Computed values

HSE gives a nearest-neighbor Li_Zn–Mg_Zn pair in ZnO (charge 0, spin 1/2, about Cs symmetry, nucleus: O with 1 Li at 1.88 Å and 3 Zn at 1.94 to 1.95 Å, 3.41 Å from the atom with the most spin, mean of 2 alike) a ¹⁷O isotropic hyperfine coupling constant of -2.12 MHz, an anisotropic part b of the ¹⁷O hyperfine interaction (A∥ = a_iso + 2b) of -3.16 MHz, a C_Q(¹⁷O) of 2.74 MHz, an EFG asymmetry parameter η of 0.18, a N↑ − N↓ in the atom's Voronoi cell of 0.017 electrons and an integrated p spin density inside the atomic PAW sphere of 0.016 electrons.

HSE06 on r2SCAN geometries gives a Zn atom (bonded to 4 O and 1 H; to 5 O without the defect; 1.76 Å from the defect) at an O vacancy holding one H (charge +1; as H on metal; the missing O was bonded to 1 In, 1 Ga and 2 Zn; nearest metals Zn at 1.8 Å, Zn at 1.9 Å, In at 2.2 Å, Ga at 2.3 Å and Zn at 3.4 Å) in amorphous In-Ga-Zn oxide (In:Ga:Zn = 2:1:3) (remark: such values missed their lab check; a learned potential made the glass) a C_Q (e²qQ/h) of ⁶⁷Zn of -15.2 MHz.

HSE06-D3(BJ)//r2SCAN+rVV10 gives the etch step *GaF + HF(g) → *GaF-F + H (on 1 As) (HF splitting its H-F bond; once the site has reacted with 1 HF) on bare In0.5Ga0.5As(110) slab (in-plane cell area of 1.46 nm²) (remark: not checked against measurements; a higher saddle may lie on the way; the alloy is an ordered stand-in) a reaction barrier measured from the adsorbed initial state of 1.19 eV, a transition-state energy relative to the separated reactants of 0.20 eV and a reverse barrier height of 0.28 eV.

DD-r2SCAN gives a nearest-neighbor Sn_Ga–V_As pair in GaAs (spin magnetic moments of 0 and 1 μB in charge states 0 and -1, respectively) (remark: the same atoms are lower as another defect; such values missed their lab check) a vertical optical transition energy for electron ionization at q = -1 of 0.60 eV and a photon energy of vertical emission on hole capture at charge -1, if radiative of 0.74 eV.

r2SCAN with semicore states predicts that an In atom (bonded to 5 O at 2.08 to 2.16 Å) in amorphous phase of In-Ga-Zn-O with 2:3:1 cation stoichiometry (quenched sample no. 7, free of defects) (remark: such values missed their lab check, which had only other elements; a learned potential made the glass) has a QCC C_Q for In-115 of 314 MHz.

PBEsol on rescaled r2SCAN geometries predicts that a free-standing 1.39 nm thick (0001) film of Ti in P63/mmc (6 atomic layers, 300 K, current along [11-20]) (remark: not checked against measurements; functionals differ widely on its moments) has a width-normalized ballistic conductance at ΔE_F = -0.2 eV of 16.0 G₀/nm, a width-normalized ballistic conductance at ΔE_F = -0.1 eV of 16.1 G₀/nm, a width-normalized ballistic conductance at ΔE_F = +0.1 eV of 17.0 G₀/nm and a width-normalized ballistic conductance at ΔE_F = +0.2 eV of 18.2 G₀/nm.

HSE predicts that the point defect Nb_Pb in tetragonal PbTiO3 has an emission FWHM at 300 K for hole capture in charge state +2 of 0.56 eV.

LAK on r2SCAN geometries predicts that a Ga atom (bonded to 4 O at 1.88 to 1.93 Å) in amorphous indium gallium oxide with an atomic In:Ga ratio of 2:1 (quenched sample no. 8, free of defects) (remark: such values missed their lab check; a learned potential made the glass) has a quadrupole interaction constant C_Q of the ⁷¹Ga nucleus of -17.7 MHz.

r2SCAN on HSE06 geometries gives the point defect Pt_Ge in Ge (at the measured lattice, charge +1, spin 1/2, about C3v symmetry, nucleus: Ge with 4 Ge at 2.45 Å, 6.14 Å from the atom with the most spin, mean of 3 alike) (remark: sensitive to the k-mesh) a N↑ − N↓ in the atom's Voronoi cell of 0.025 electrons.

RPBE predicts that Sn diffusion along the coincidence interface of Cu(111) with C-terminated 3C-SiC(-1-1-1) (matched at 13:9 surface cells, rotated by 13.9°, SiC strained by -1.4% and -1.4%) (remark: the same calculation in r2SCAN missed its lab check; an idealized interface) has a sum of migration energy along [-101] and any defect formation energy of 1.38 eV, a sum of migration energy along [1-21] and any defect formation energy of 1.38 eV, an activation energy in the easiest direction minus the bulk value of -0.07 eV and a Q_gb,min − Q_bulk + E_seg of -0.38 eV.

r2SCAN-D4//ωB97X-D3(BJ) predicts that the gas-phase dissociation NbCl5(SMe2) → NbCl5 + Me2S (remark: not checked against measurements) has a BDE at 0 K of 0.83 eV.

r2SCAN + T-matrix and Boltzmann transport predicts that the point defect In_C in 3C-SiC (defect conc. 1E20/cm3, q = +1, 2 unpaired e⁻, excl. free-carrier scattering) (remark: this method missed its lab check on dopants that give free carriers; the defect's scattering is probably a little low; leaves out scattering by the defect's spin or reorientation; may not be converged in the phonon mesh; rough, as its electronic state depends on the k-points) has a LTC at 300 K with the defect modelled solely by changes in interatomic force constants of 178 W/(m·K).